{"compound": "gas-phase reaction MoO2Br2 + B(OH)(OSiH3)2 → MoO(OB(OSiH3)2)(OH)Br2", "system": "second reactant: a molecular model of boron's hydroxyl; surface modeled: silica", "method": "ωB97X-D3(BJ)", "activation entropy at 298 K and 1 bar (from separated reactants, singlet path) [J/(mol K)]": -185.3, "zero-point contribution to the activation enthalpy (from separated reactants, singlet path) [kJ/mol]": -9.1}
{"compound": "wurtzite-type GaN with calcium substituted on 16.7% and titanium on 16.7% of the cation sites", "system": "0 GPa, one Ga32Ca8Ti8N48 quasirandom supercell, lowest of the unconstrained ferroelectric switching paths found, 48 formula units", "method": "LDA", "remark": "not checked against measurements", "switching barrier [meV per formula unit]": 69.7}
{"compound": "[Cu(H2O)6]²⁺(aq)", "system": "doublet state, octahedral geometry", "method": "ωB97M-V/SMD//B3LYP-D4 with no outer waters", "HOMO energy [eV]": -11.100, "LUMO energy (may be a diffuse state) [eV]": -1.126, "continuum solvation energy [kJ/mol]": -919.8, "dipole moment (about the center of mass) [D]": 3.80}
{"compound": "wurtzite-type AlN with calcium substituted on 8.33% and titanium on 8.33% of the cation sites", "system": "(0001) film, +1% epitaxial strain, one Al40Ca4Ti4N48 SQS supercell", "method": "GGA-PBEsol", "remark": "not checked against measurements", "longitudinal sound speed along c at open circuit [km/s]": 9.35}
{"compound": "quartz (O2Si)", "space_group": "P3_221", "system": "N(O)–Mg(Si) center, charge +1, spin 1, about C1 symmetry, nucleus: Si with 4 O at 1.59 to 1.83 Å, 2.92 Å from the atom with the most spin", "method": "HSE", "remark": "the isotropic part lacks core polarization", "principal ²⁹Si hyperfine value (smallest in size) [MHz]": -12.4, "principal ²⁹Si hyperfine value (middle in size) [MHz]": -13.1, "principal ²⁹Si hyperfine value (largest in size) [MHz]": -18.4}
{"compound": "gaseous Co(CO)3(NO)⁺", "system": "doublet, cation of: tricarbonyl(nitrosyl)cobalt", "method": "ωB97X-D3(BJ)", "Hirshfeld charge on the Co atom [e]": 0.20, "least positive Hirshfeld charge on one carbonyl ligand [e]": 0.18, "most positive Hirshfeld charge on one carbonyl ligand [e]": 0.20, "Hirshfeld charge on the nitrosyl ligand [e]": 0.22, "Hirshfeld spin population on the Co atom": 1.70, "lowest Hirshfeld spin population on one carbonyl ligand": 0.01}
{"compound": "Pd2Zn", "space_group": "Pnma", "system": "relaxed using the r2SCAN functional, b the shortest axis and c the longest", "method": "PBEsol + Boltzmann transport with a constant mean free path", "remark": "not checked against measurements", "transverse orbital magnetoresistance Δρ/ρ (averaged over three axes, with field times mean free path at 100 T nm) [%]": 2.9, "transverse orbital magnetoresistance Δρ/ρ (averaged over three axes, with field times mean free path at 1000 T nm) [%]": 48, "longitudinal orbital magnetoresistance Δρ/ρ (averaged over three axes, with field times mean free path at 100 T nm) [%]": 0.85, "longitudinal orbital magnetoresistance Δρ/ρ (averaged over three axes, with field times mean free path at 1000 T nm) [%]": 12}
{"compound": "Al", "space_group": "Fm-3m", "system": "freestanding 5.07-nm-thick (111)-oriented thin film, 22 monolayers", "method": "RPBE on rescaled r²SCAN geometries", "remark": "this method missed its lab check on elements' work functions", "work function [eV]": 3.99}
{"compound": "the gas-phase reaction [Zr(NH2)4]2 → 2 Zr(NH2)4", "method": "ωB97M-V//PBE0-D3(BJ)", "remark": "not checked against measurements", "dissociation enthalpy at 298 K [kJ/mol]": 159.7, "Gibbs energy of reaction at 298 K and 1 bar [kJ/mol]": 95, "Gibbs energy of reaction at 500 K and 1 bar [kJ/mol]": 49, "Gibbs energy of reaction at 700 K and 1 bar [kJ/mol]": 4}
{"compound": "Ga2O3 in the amorphous phase", "system": "O atom (neighbours Ga at 1.82 Å (which has 5 O), Ga at 1.84 Å (4 O), Ga at 1.89 Å (4 O); 3.07 Å from the defect) at an O vacancy (charge +2; the missing O was bonded to 3 Ga; nearest metals Ga at 2.2 Å, Ga at 2.4 Å, Ga at 2.7 Å, Ga at 3.4 Å and Ga at 3.5 Å), broadening of 1 eV, energy axis shifted so the ZnO peak matches experiment", "method": "LAK with a full core hole on r²SCAN geometries", "remark": "not checked against measurements; a learned potential made the glass", "peak cross-section of the O K-edge absorption (1st of 2 peaks) [Mb]": 1.08, "peak cross-section of the O K-edge absorption (2nd of 2 peaks) [Mb]": 1.05}
{"compound": "a free-standing (001) film of 8 cation layers cut from polar orthorhombic (Pca21) HfO2", "system": "polar axis c, with 2 × (O replaced by 2 F) on each face per 26 Å² cell, faces named by its polarization as cut", "method": "one-shot HSE06 on r²SCAN+rVV10 orbitals and geometries", "remark": "not checked against measurements", "energy of the crystal that it was cut from relative to the bulk monoclinic (P21/c) phase [meV per cation]": 71.9}
{"compound": "gaseous AlCl3(PH3)⁻", "system": "doublet, anion of: trichloro(phosphine)aluminium", "method": "ωB97X-D3(BJ)", "Hirshfeld charge on the Al atom [e]": 0.27, "least positive Hirshfeld charge on one Cl atom [e]": -0.35, "most positive Hirshfeld charge on one Cl atom [e]": -0.33, "Hirshfeld charge on the phosphine ligand [e]": -0.26, "Hirshfeld spin population on the Al atom": 0.22, "lowest Hirshfeld spin population on one Cl atom": 0.02}